Simulation summary

Task: estimate the r2SCAN meta-GGA result for CGaTi₂ [R-3m].
Answer: quadrupole coupling size (Ga) 68.1 MHz, highest NQR line (Ga) 34.1 MHz, field gradient Vzz (C) 0.12 ×10²¹ V/m² and field gradient's asymmetry (C) 0.00

Q: What does r2SCAN+rVV10 give for K2SnCl6 [P21/c]?
A: The gap slope with pressure is -102 meV/GPa, the calculated gap slope with log volume is 1.67 eV, the calculated least direct gap slope with log volume is 1.69 eV and the hydrostatic bulk modulus is 16.3 GPa.
In the lab, K2SnCl6 (Fm-3m) shows a bulk modulus of 14.3 GPa.

Task: estimate the r2SCAN meta-GGA result for AmO₈P₂Rb₃ [P-3m1].
Answer: volume 16.9 Å³ per atom

Q: What does r2SCAN meta-GGA give for BCl₄Na [I-42m]?
A: The mean electron effective mass is 0.61 electron masses.

Task: estimate the r2SCAN+rVV10 result for Cl₆NpY [C2].
Answer: mean Bader charge (Y) 2.17 e, mean Bader charge (Np) 2.10 e and mean Bader charge (Cl) -0.71 e

Task: estimate the HSE06 hybrid DFT result for RaGa2Br8 [C2/m].
Answer: calculated least direct gap 4.25 eV, calculated band gap with spin-orbit coupling 4.13 eV and calculated least direct gap with spin-orbit coupling 4.13 eV

Task: estimate the r2SCAN meta-GGA result for As₂AuSb [C2/m].
Answer: bulk modulus 73 GPa

Q: What does r2SCAN meta-GGA give for H₈IrO₈Sr₂ [P2₁/c]?
A: The magnetisation is 0.065 T.

Q: What does r2SCAN+rVV10 give for MgPtTe₂ [Immm]?
A: The bulk modulus is 30 GPa.

Q: What does r2SCAN meta-GGA give for CaFeSi [P4/nmm]?
A: The field gradient Vzz (Ca) is 0.19 ×10²¹ V/m², the field gradient's asymmetry (Ca) is 0.24, the quadrupole coupling size (Ca) is 0.186 MHz, the highest NQR line (Ca) is 0.040 MHz, the field gradient Vzz (Fe) is 1.31 ×10²¹ V/m² and the field gradient's asymmetry (Fe) is 0.72.

Task: estimate the r2SCAN+rVV10 result for AsBi₂Y₃ [P-3m1].
Answer: states at Fermi level with spin-orbit coupling 0.17 per eV per atom

Task: estimate the r2SCAN+U result for inverse spinel copper(II) gallate [P4₁22].
Answer: energy above hull 21 meV/atom and density 6.20 g/cm³
When CuGa2O4 (spinel, Fd-3m) is measured, the density is 6.17 g/cm³ (X-ray density).

Task: estimate the r2SCAN+rVV10 shifted to the HSE06 gap result for GeHP [Cmc2₁].
Answer: refractive index at long wavelengths 2.99, electronic permittivity 8.92, refractive index at 589 nm 3.44, birefringence at long wavelengths 0.211, birefringence at 589 nm 0.378 and onset of direct absorption at 1 per μm 2.14 eV

Task: estimate the r2SCAN meta-GGA result for Ba₂N₂Ni [I4/mmm].
Answer: shear modulus 26.4 GPa, Young's modulus 69.7 GPa, Poisson ratio 0.32, density 5.60 g/cm³, hydrostatic bulk modulus 64.1 GPa and universal anisotropy index 0.80

Task: estimate the r2SCAN shifted to the HSE06 gap with spin–orbit coupling result for CaCl₆PbRb₂ [P2₁/c].
Answer: onset of direct absorption at 1 per μm 4.57 eV, calculated onset above band gap 0.06 eV, onset of direct absorption at 10 per μm 4.61 eV, direct absorption at 589 nm 0.00 per μm and efficiency of an ideal solar cell 0.5 μm thick by direct absorption 0.0 %

Q: What does r2SCAN meta-GGA give for B₂Ru₅SiY₂ [P4/mbm]?
A: The electrons per atom (filled shells, B 2p) is 2.4 and the band centre from the Fermi level (filled shells, B 2p) is -3.57 eV.